First-principles data

compound; space group; case; theory; phonon frequency below which 50% of the heat is carried [cm⁻¹]; phonon frequency below which 90% of the heat is carried [cm⁻¹]
CCaN2; #166; at T = 300 K; DFT (r2SCAN); 119; 222
SrFeRuO6; P312; at 600 K; r2SCAN+U; 74; 229
BaGe3O10Y2; #11; at T = 300 K; DFT (r2SCAN); 49; 186
CoNi2O6Te; #146; at T = 600 K; r2SCAN+U; 71; 152
AlMnS7Y3; #173; at T = 600 K; DFT (r2SCAN); 42; 100
monoclinic Nb2O6Sr; -; at T = 300 K; DFT (r2SCAN); 65; 182
Dy2S4Sr; #62; at T = 300 K; DFT (r2SCAN); 42; 104
BaZnPF; P4/nmm; at 300 K; DFT (r2SCAN); 52; 117